First-principles data

* cyclo[CH2CHCHCHCHCH] adsorbate on the Si-terminated (110) surface of Mo3Si: RPBE//rev-vdW-DF2 (remark: the same calculation in rev-vdW-DF2 missed its lab check) energy of formation from CH4(g) and H2(g) 7.45 eV
* interstitial F in amorphous In-Ga-Zn oxide (In:Ga:Zn = 1:4:1), at a site where it rests at charge -1 as a fluoride ion, with F bonded to Ga at 1.95 Å, In at 2.33 Å, In at 2.38 Å, Fermi level at the conduction band minimum, against ½F2: HISS (remark: a learned potential made the glass; not checked against measurements; one site in one model) formation energy in charge state -1 -4.34 eV
* AlH(hfac) adsorbed on the Ru(0001) surface, hfac: hexafluoroacetylacetonate: rev-vdW-DF2 (remark: this method missed its lab check) formation energy relative to Al(s), H2O(g), CH4(g), HF(g) and H2(g) 5.37 eV
* adsorbed PO on the Si-terminated (011) surface of MnP-type RhSi (axis convention b < a < c): r²SCAN+rVV10//rev-vdW-DF2 (remark: the same calculation in rev-vdW-DF2 missed its lab check) formation energy E_f with respect to gaseous H2O, PH3 and H2 -1.44 eV
* MoHCp adsorbed on Si-terminated tetragonal MoSi2(112): rev-vdW-DF2 (remark: this method missed its lab check) ΔEf (vs. Mo(s), CH4(g), H2(g)) 3.65 eV
* interstitial H2 in amorphous InGaZnO_x (In:Ga:Zn = 1:1:4), avg. of sites next to voids, EC − EF = 0, ref. H2(g): HSE06 (relaxed in HSE06) (remark: a learned potential made the glass; not checked against measurements) formation energy E_f of the intact H2 molecule with charge 0 0.23 eV
* F on O's site in amorphous In-Ga-Zn oxide (In:Ga:Zn = 3:1:2), at an O site originally bonded to In at 2.07 Å, In at 2.13 Å, In at 2.15 Å, Fermi level at the conduction band minimum, against ½F2 and ½O2: DD-PBE0 (remark: a learned potential made the glass; not checked against measurements; one site in one model) formation energy in charge state +1 -1.41 eV
* cyclo-CCCH2CH2CCCH2CH_ads at the Ir(211) surface: RPBE//rev-vdW-DF2 (remark: the same calculation in rev-vdW-DF2 missed its lab check) energy of formation from CH4(g) and H2(g) 9.90 eV
* AlClI* on Al-terminated Al3Ta(110): rev-vdW-DF2 (remark: this method missed its lab check) ΔEf [Al(s), HCl(g), HI(g), H2(g) reference] -3.28 eV
* Cl_O in a-In2O3, n-type limit (EF at the CBM), ½Cl2 and ½O2 reservoirs, O site with pre-defect bonds to In of 2.06, 2.13, 2.21 and 2.44 Å: DD-PBE0 (remark: a learned potential made the glass; not checked against measurements; one site in one model) formation energy in charge state +1 1.75 eV
* CH3C(C)CH2 on the Al/Ni-terminated (110) surface of NiAl: rev-vdW-DF2 (remark: this method missed its lab check) energy of formation from CH4(g) and H2(g) 4.31 eV
* atomic O adsorbed on Ni/Si-terminated NiSi(111) precovered with 13.0 Si per nm², 1.16 nm² cell: RPBE//rev-vdW-DF2 (remark: the same calculation in rev-vdW-DF2 missed its lab check on clean surfaces) energy of formation from H2O(g) and H2(g) -0.99 eV, ΔE_ads relative to the clean surface (positive = weaker adsorption) -0.08 eV
* Co(cyclo[CCHCHCHCH])(CO)2 adsorbed on Co/Si-terminated CoSi2(110): optB88-vdW//rev-vdW-DF2 (remark: the same calculation in rev-vdW-DF2 missed its lab check) ΔEf [Co(s), CH4(g), H2O(g), H2(g) reference] 7.54 eV
* Ti(N(CH3)2)Cp adsorbed on Si-terminated C54-TiSi2(111): rev-vdW-DF2 (remark: this method missed its lab check) ΔEf [Ti(s), CH4(g), NH3(g), H2(g) reference] 4.56 eV
* CH2NCH surface species on an WSi2(112) slab (tetragonal, Si-terminated): rev-vdW-DF2 (remark: this method missed its lab check) formation energy E_f with respect to gaseous CH4, NH3 and H2 2.27 eV
* N dopant at the O site of amorphous In-Ga-O with cation ratio In:Ga = 3:1, relative to half a molecule each of N2 and O2, electron chemical potential at the CBM, O site with original nearest neighbours Ga at 1.93, 1.93 Å and In at 2.13 Å: HSE06 (relaxed in HSE06) (remark: a learned potential made the glass; not checked against measurements, and a related check on crystals missed; one site in one model) formation energy in charge state +1 4.64 eV, formation energy in charge state 0 4.52 eV, formation energy in charge state -1 3.84 eV
* missing oxygen atom in amorphous In-Ga oxide with an In-to-Ga atomic ratio of 1:1, averaged across sites, EF at the CBM, relative to half the O2 energy: DD-PBE0 (remark: a learned potential made the glass; not checked against measurements) formation energy in charge state +2 3.88 eV
* MoHOCl2 adsorbed on Mo(110): r²SCAN+rVV10//rev-vdW-DF2 (remark: the same calculation in rev-vdW-DF2 missed its lab check; a pose with a barely broken bond is lower; some starts fell apart, so it may be short-lived) ΔEf [Mo(s), HCl(g), H2O(g), H2(g) reference] -4.99 eV
* one added water molecule (whole or as two hydroxyls) in amorphous In-Zn oxide (In:Zn = 2:1), at a site beside a void where it rests at charge 0 as two hydroxyls, with O bonded to Zn at 2.00 Å, In at 2.17 Å, In at 2.56 Å, and O bonded to Zn at 1.93 Å, Zn at 1.98 Å, In at 2.55 Å, Fermi level at the conduction band minimum, against water vapour: HISS (remark: a learned potential made the glass; not checked against measurements, and a related check on crystals missed; without dispersion; one site in one model) formation energy in charge state 0 -1.35 eV
* SiH3SiH2 adsorbed on Si-terminated IrSi(011) (axes b < a < c): optB88-vdW//rev-vdW-DF2 (remark: the same calculation in rev-vdW-DF2 missed its lab check; an adsorbate has partly split) energy of formation from SiH4(g) and H2(g) -1.83 eV
* SiHI adsorbed on Si-terminated TiSi(210) (axes b < c < a): RPBE//rev-vdW-DF2 (remark: the same calculation in rev-vdW-DF2 missed its lab check) formation energy E_f with respect to gaseous SiH4, HI and H2 -0.98 eV
* Hf(HCl)NCl3 on the Hf/N-terminated (100) surface of HfN: r²SCAN+rVV10//rev-vdW-DF2 (remark: the same calculation in rev-vdW-DF2 missed its lab check; the program warned about an electronic state) ΔEf [Hf(s), HCl(g), NH3(g), H2(g) reference] -9.80 eV
* F occupying the oxygen site in amorphous 1:3:2 In-Ga-Zn oxide, O position with an original first shell of Ga at 1.84 Å, Zn at 1.89 Å and In at 2.16 Å, EC − EF = 0, w.r.t. ½F2 and ½O2: HSE06 (relaxed in HSE06) (remark: a learned potential made the glass; not checked against measurements; one site in one model; may include the glass's own relaxation) formation energy in charge state +1 -0.56 eV
* Al-terminated γ-TiAl(110) surface with adsorbed Al(N(CH3)2)(CH3): optB88-vdW//rev-vdW-DF2 (remark: the same calculation in rev-vdW-DF2 missed its lab check) ΔEf [Al(s), CH4(g), NH3(g), H2(g) reference] 0.25 eV